First-principles data

At the GGA-PBEsol level, RaS2 [No. 15] (remark: doubtful) shows a hole eff. mass (directional harmonic avg.) of 1.537 m_e. According to GGA-PBEsol, a (110) slab of CoIr2 (around 9 Å thick, {100} surface in the parent cubic setting, substitutional Rh on the outermost Co sites) has a calculated bandgap of 0.00 eV. According to r²SCAN, substitutional Si on the C site (site 2 of 2) in Ti3Nb2HfC6 [No. 12] (sublattice concentration 1/18) has a DOS within ~0.4 eV of EF of 0.276 states/eV per atom. At the DFT-LDA level, CuAuCa2P2 [No. 187] (remark: doubtful: the average over energy may be far from the value at the Fermi level itself, and can even change the other way) shows a DOS within ~0.4 eV of EF of 0.239 states/eV per atom. At the GGA-PBEsol level, PtCo4Mn3 [No. 115] (remark: doubtful) shows a DOS within ~0.4 eV of EF of 1.155 states/eV per atom, a spin polarization ratio near the Fermi energy of -33.99 % and a maximum atom-resolved spin moment of 2.858 μ_B. According to GGA-PBEsol, a neutral Mg monovacancy in ZnAuMgBa [No. 160] (supercell size: 32 atoms) has a DOS within ~0.4 eV of EF of 0.583 states/eV per atom. At the PET-OMat-S (machine-learned potential) level, Sc5Sb4Te [No. 87] shows a volume per atom of 25.5 Å³ per atom. According to PET-OMat-S (machine-learned potential), NiPt2Ti3Ge3 [No. 156] has a volume per atom of 17.0 Å³ per atom.